DFT results

HSE06 with spin–orbit coupling run on CsCl-type CsBr in Pm-3m, #221, n-type carriers finished: largest ratio of power factor to scattering time at 300 K = 6.1 ×10¹⁰ W/(m K² s), largest ratio of power factor to scattering time at 600 K = 23 ×10¹⁰ W/(m K² s), largest ratio of power factor to scattering time at 900 K = 48 ×10¹⁰ W/(m K² s)
HSE06 with spin–orbit coupling run on triclinic SrS2O7 in P-1, #2, hole transport (remark: The holes are so heavy that they may hop rather than move in bands, which the calculation assumes) finished: largest ratio of power factor to scattering time at 600 K = 3.4 ×10¹⁰ W/(m K² s), largest ratio of power factor to scattering time at 900 K = 2.9 ×10¹⁰ W/(m K² s)
r2SCAN with spin–orbit coupling run on BaCaSi in Pnma, electrons (remark: The undoped crystal's own electrons and holes change the coefficient by 10 μV/K or more up to 10¹⁸ per cm³ at 600 K and up to 10¹⁹ at 900 K, and the second set's often at heavier doping and lower temperature too. Those values hang on the gap, and on giving electrons and holes the same relaxation time. r2SCAN usually makes a gap too narrow. HSE06 gives these bands a gap of 0.68 eV) finished: largest ratio of power factor to scattering time at 600 K = 10 ×10¹⁰ W/(m K² s)
HSE06 with spin–orbit coupling run on orthorhombic CsPO2F2 in Pnma, #62, hole transport (remark: The holes are so heavy that they may hop rather than move in bands, which the calculation assumes) finished: largest ratio of power factor to scattering time at 300 K = 3.8 ×10¹⁰ W/(m K² s), largest ratio of power factor to scattering time at 600 K = 3.0 ×10¹⁰ W/(m K² s), largest ratio of power factor to scattering time at 900 K = 2.5 ×10¹⁰ W/(m K² s)
r2SCAN with spin–orbit coupling run on CaFe2O4-type CaGa2O4, hole transport finished: largest ratio of power factor to scattering time at 600 K = 24 ×10¹⁰ W/(m K² s), largest ratio of power factor to scattering time at 900 K = 29 ×10¹⁰ W/(m K² s)
r2SCAN with spin–orbit coupling run on rhombohedral SrZr4(AsO4)6 in R-3, #148, n-type carriers finished: largest ratio of power factor to scattering time at 300 K = 7.0 ×10¹⁰ W/(m K² s), largest ratio of power factor to scattering time at 600 K = 8.7 ×10¹⁰ W/(m K² s), largest ratio of power factor to scattering time at 900 K = 10 ×10¹⁰ W/(m K² s)
HSE06 with spin–orbit coupling run on orthorhombic NaScCl4 in Pbcn, #60, hole transport (remark: The holes are so heavy that they may hop rather than move in bands, which the calculation assumes) finished: largest ratio of power factor to scattering time at 300 K = 5.1 ×10¹⁰ W/(m K² s), largest ratio of power factor to scattering time at 600 K = 7.4 ×10¹⁰ W/(m K² s)
HSE run on Sc2(SeO3)2(SeO4) in P21/c, electrons finished: largest ratio of power factor to scattering time at 600 K = 9.4 ×10¹⁰ W/(m K² s), largest ratio of power factor to scattering time at 900 K = 9.1 ×10¹⁰ W/(m K² s)
r2SCAN with spin–orbit coupling run on orthorhombic CaSn4Se5 in Immm, #71, n-type carriers (remark: The undoped crystal's own electrons and holes change the coefficient by 10 μV/K or more up to 10¹⁸ per cm³ at 300 K, up to 10¹⁹ at 600 K and up to 10²⁰ at 900 K, and the second set's often at heavier doping and lower temperature too. Those values, of which some even have their sign reversed, hang on the gap, and on giving electrons and holes the same relaxation time. r2SCAN usually makes a gap too narrow. HSE06 gives these bands a gap of 0.23 eV) finished: largest ratio of power factor to scattering time at 600 K = 26 ×10¹⁰ W/(m K² s), largest ratio of power factor to scattering time at 900 K = 51 ×10¹⁰ W/(m K² s)
HSE06 with spin–orbit coupling run on trigonal ordered MgTe0.8Se0.2 in P3m1, #156, hole transport finished: max. power factor/τ (Seebeck magnitude ≥ 100 μV/K, T = 300 K) = 1.2 ×10¹⁰ W/(m K² s), max. power factor/τ (Seebeck magnitude ≥ 100 μV/K, T = 600 K) = 11 ×10¹⁰ W/(m K² s)
r2SCAN with spin–orbit coupling run on Y2Te4O11 in C2/c, holes finished: largest ratio of power factor to scattering time at 600 K = 10 ×10¹⁰ W/(m K² s)
HSE06 with spin–orbit coupling run on rhombohedral LaSb5O12 in R-3m, #166, hole transport finished: largest ratio of power factor to scattering time at 300 K = 20 ×10¹⁰ W/(m K² s), largest ratio of power factor to scattering time at 600 K = 36 ×10¹⁰ W/(m K² s), largest ratio of power factor to scattering time at 900 K = 42 ×10¹⁰ W/(m K² s)